Calculated properties

[HSE06 hybrid DFT] Y5SiSe5 [C2/m], (100) surface, 6.1 Å film: calculated band gap = 0.0 eV
[HSE06 hybrid DFT] tetragonal MoFe₂Pt₃ [P4/mmm]: calculated band gap = 0.0 eV
[rev-vdW-DF2] V4Rh [C2/m], (001) surface, 13.1 Å film: calculated band gap = 0.0 eV
[HSE06 hybrid DFT] tetragonal TaW₂Mo₄(110) [I4mm], 6.7 Å film: calculated band gap = 0.0 eV
[DFT (PBEsol)] orthorhombic LiHTe(110) [Pmc2₁], 7.4 Å film: calculated band gap = 2.7 eV
[r2SCAN meta-GGA] orthorhombic BeZn₂S₃ [Imm2]: calculated band gap = 3.5 eV
[DFT (PBEsol)] Ba3SrSb4H4 [P1]: calculated band gap = 0.2 eV
[BEEF-vdW] tetragonal ZrTa₅Ir₂ [P-4m2]: calculated band gap = 0.0 eV
[HISS] MgZn2S3 [Cmc21], (100) surface, 17.4 Å film: calculated band gap = 4.5 eV
[HSE06 hybrid DFT] tetragonal ScV₂(110) [I4/mmm], 4.5 Å film: calculated band gap = 0.0 eV
[PBE0] rhombohedral HgSrO₂ [R-3m]: calculated band gap = 4.8 eV
[r2SCAN meta-GGA] Y10CdAg [I4/mmm]: calculated band gap = 0.0 eV
[sX-LDA] orthorhombic BaInP [Pnma]: calculated band gap = 0.0 eV
[r2SCANh] rhombohedral CaTlSCl [R3m]: calculated band gap = 3.4 eV
[HSEsol] monoclinic NbPtAg₃Pd [Pm]: calculated band gap = 0.0 eV
[HSE06 hybrid DFT] Cu4Mg2TiSnS2Te6 [Cm]: calculated band gap = 1.3 eV
[r2SCAN+SOC] monoclinic Mo₃S₅Te [Cm], two-dimensional crystal, 1 layer: calculated band gap = 1.7 eV
[N12] tetragonal LiLuS₂(001) [I4₁/amd], 8.1 Å film: calculated band gap = 2.0 eV
[HSE06 hybrid DFT] V4C3 [R-3m]: calculated band gap = 0.0 eV
[DFT-LDA] tetragonal Ca₅Mg(110) [P4/mmm], 11.1 Å film: calculated band gap = 0.0 eV
[HSE06 hybrid DFT] tetragonal LaYGa₂ [P4/mmm]: calculated band gap = 0.0 eV
[SCAN+rVV10] tetragonal Ni₃Ge(100) [I4/mmm], 7.2 Å film: calculated band gap = 0.0 eV
[DFT-LDA] ScPdIn2 [Cmcm], (001) surface, 7.3 Å film: calculated band gap = 0.0 eV
[DFT-LDA] tetragonal TaMoC₂ [P4/mmm]: calculated band gap = 0.0 eV
[HSE06 hybrid DFT] triclinic Hg₂ZnCd₃S₂Se₄ [P1]: calculated band gap = 1.1 eV
[SG4] Ca₃Ni₄In₄, (001) slab, about 8 Å thick (on the ordered crystal's own axes): calculated band gap = 0.0 eV
[HSEsol+SOC] orthorhombic Y₄CBiSb [Cmcm]: calculated band gap = 0.0 eV
[r2SCAN meta-GGA] Ca2Au2Al [C2/c], (100) surface, 14.8 Å film: calculated band gap = 0.0 eV
[SOGGA] Y3Pt [Pnma], (100) surface, 3.5 Å film: calculated band gap = 0.0 eV
[HSE06 hybrid DFT] SrIrSi [P4/nmm]: calculated band gap = 0.0 eV
[WC] Sn2BiSbSe6 [R3]: calculated band gap = 0.0 eV
[DFT (PBEsol)] tetragonal SrTe₂(100) [I4/mcm], 3.5 Å film: calculated band gap = 0.9 eV